Computed values

- MgAg₂SnS₄ (I4̄): DFT-r2SCAN electron effective mass 0.20 m_e
- KInCl2 (R-3m): DFT (LDA) (remark: doubtful: it relaxed to a cell whose proportions differ from the given one's by over 8%) electron effective mass 0.39 m_e
- ordered Sr₃Al₂As₀.₅P₃.₅ (P1): DFT-PBEsol electron effective mass 0.72 m_e
- AgAuCuVTe₄ (P222): DFT-r2SCAN (remark: doubtful) electron effective mass 1.56 m_e
- Ge₂NiCl₆ (P3̄): r2SCAN+rVV10 electron effective mass 2.64 m_e
- hafnium germanate (C2/m): DFT-PBEsol electron effective mass 0.48 m_e
- B₄AsP₃ (P4̄3m): MGGAC electron effective mass 0.31 m_e
- K2AgTlI4 (P2/m): DFT-r2SCAN electron effective mass 0.44 m_e
- ordered Sc₀.₂₅Ga₀.₅Al₀.₂₅N (Cmmm): mBEEF electron effective mass 0.22 m_e
- CsBe₄As₃ (P4/mmm): DFT-r2SCAN electron effective mass 0.36 m_e
- ZrPd2O6 (P-31m): DFT-PBEsol (remark: doubtful) electron effective mass 0.81 m_e
- Bi₂SnSe₅ (P1): rVV10 electron effective mass 0.49 m_e